[HISS] α-Al2O3 in R-3c, C on Al's site next to a vacancy of O, net spin 1 μB at charge -2 and 0 μB at charge -3, in a metastable form at charge -2 (remark: it has rearranged away from the named sites; the same atoms are lower as another defect; one charge is never the lowest (negative U); a lower electronic state was found; the carrier changes its orbital on the way; one vibration describes it poorly; such barriers missed their lab check, and real ones can be far lower): classical electron trapping barrier from configuration-coordinate potential energy curves, defect charge -2 before capture = 0.18 eV
[TASK on r2SCAN+rVV10 geometries] a shorted capacitor of wurtzite Al0.67Sc0.33N (0001) between Ru(0001) electrodes, 8 cation planes thick, ordered alloy with zigzag chains of the rarer cation, hcp Ru strained to fit the film, abrupt single-domain model, with 2/3 N added for each outermost cation at its top interface, at the top electrode (remark: the same calculation in r2SCAN+rVV10 missed its lab check; includes any change in the interface's bonding): electron barrier change ΔΦ_n upon polarization switching (away from the electrode minus toward it) = 0.39 eV
[r2SCAN+rVV10] adsorbate-free Pt(111), reaction Co(C5H5)(CO)* → Co(C5H5)* + CO* (further dissociation; following CoCp(CO)2 → Co(C5H5)(CO)* + CO*; the grafted Co is bonded to three Pt of the surface), 1.07 nm² simulation cell (remark: not checked against measurements; its electronic state is in doubt; the initial surface has a lower form): ΔE_rxn = -0.51 eV
[DFT (PBEsol)] Zn at the Σ7 symmetric tilt GB with (321) boundary plane and [-111] rotation axis in fcc Ir, 1 solute atom per 0.83 nm² (remark: only its sign in r2SCAN was checked against measurements): change in Griffith work of interfacial separation per solute atom (Rice-Wang, negative if embrittling), solute kept at the site where cleavage finds it = -0.68 eV
[hybrid DFT (HSE06)] O_i in a-In-Ga-O (In:Ga = 1:5), where, in charge state 0, a peroxide bond joins an O lying 1.97 and 2.01 Å from two Ga atoms to an O lying 1.95 Å from Ga and 2.23 Å from In (remark: a learned potential made the glass; not checked against measurements, and a related check on crystals missed; a single hole may be bound too weakly; one site in one model): charge-state transition level (1-/2-) under the CBM = 1.78 eV, charge-state transition level (1-/2-) referenced to the VBM = 1.41 eV
[ωB97M-V/SMD//B3LYP-D4 with 12 explicit outer waters] aqueous [Ru(C5H7O2)2(H2O)2]⁺, octahedral, doublet, ligand bound by 4 carbonyl O; ligand, in any protonation state: acetylacetonate: total intrinsic atomic orbital (IAO) charge on the outer waters = 0.14 e
[HSE06 on r2SCAN+rVV10 geometries] MoS2, 6 layers, AbA/CaC/BcB/CaC/AbA/BcB stacking, stacking written from the bottom layer up, anion sites capitalized (remark: not checked against measurements): mean electrostatic potential at the atomic positions in layer 2 referenced to that in layer 1 (bottom layer counted first) = 56.7 mV, mean electrostatic potential at the atomic positions in layer 3 referenced to that in layer 2 (bottom layer counted first) = 51.0 mV, mean electrostatic potential at the atomic positions in layer 4 referenced to that in layer 3 (bottom layer counted first) = -50.9 mV, mean electrostatic potential at the atomic positions in layer 5 referenced to that in layer 4 (bottom layer counted first) = -51.7 mV, mean electrostatic potential at the atomic positions in layer 6 referenced to that in layer 5 (bottom layer counted first) = -56.7 mV
[hybrid DFT (HSE06)] monoclinic HfO2 in P21/c, monoclinic, nearest-neighbor v_{O}–W_{Hf} pair, 3-fold Hf-coordinated O site, mean distance 2.08 Å, total magnetic moment 2 μB for q = -2 and 1 μB for q = -3 (remark: the spin is unsure; such energies were too low in their lab check): vertical optical transition energy for electron ionization at q = -3 = 1.49 eV
[ωB97X-D3(BJ)] gas-phase TS for protolytic formation of SiF2(OH)2 from SiF3OH and H2O with release of HF, reaction path with spin multiplicity 1: imaginary-mode wavenumber (magnitude) = 708 1/cm, net Hirshfeld charge on the first reactant moiety = -0.21 e
[ωB97M-V/C-PCM//B3LYP-D4] water-induced Si–Br bond scission in the Si(SiH3)3–Br cluster model of post-halogen-etch Si in aqueous media, with 1 more explicit water, in pure H2O, adduct-forming associative path (remark: this method missed its lab check): Gibbs energy change ΔG for forming the prereaction complex from the separated reactants at 25 °C = 20.8 kJ/mol, Gibbs free energy of the first transition state (Si-O bond formation) relative to the separated reactants at 25 °C = 22.6 kJ/mol, Gibbs free energy of the intermediate (adduct) relative to the separated reactants at 25 °C = 17.3 kJ/mol, ΔG of the product complex vs. separated reactants (25 °C) = 21.7 kJ/mol
[r2SCAN+rVV10] low-cristobalite SiO2(101) carrying 4.9 single (Q³) SiOH groups per 100 Å², reaction O-Sn(iPr)(NMe2)2* + NH3 → O-Sn(iPr)(NH2)(NMe2)* + HNMe2 (co-reactant's ligand exchange; following O-H* + Sn(iPr)(NMe2)3 → O-Sn(iPr)(NMe2)2* + HNMe2; the grafted Sn is bonded to one O of the surface), computational cell spanning 1.63 nm^2: change in slab dipole per cell along the outward normal from before to after the step, once any volatile product has left = -0.25 e Å
[LAK ΔSCF on r2SCAN geometries] amorphous indium gallium oxide with an atomic In:Ga ratio of 1:1, In atom (with a share of the trapped electrons; neighbours O at 2.03, 2.11 and 2.27 Å; nearest metal In at 2.73 Å; 4.74 Å from the defect) at interstitial H (charge -1; as a hydroxyl; nearest metals Ga at 2.4 Å, Ga at 2.6 Å, Ga at 2.6 Å, In at 2.7 Å and In at 3.4 Å) (remark: not checked against measurements; a learned potential made the glass; metals trap two of the electrons, and in HSE06 such forms are almost never as stable as charge +1; without the cell's charged background, about 0.2 eV higher per unit of positive charge): In 3d core-level shift (CLS) from the mean In binding energy in the pristine film = -0.53 eV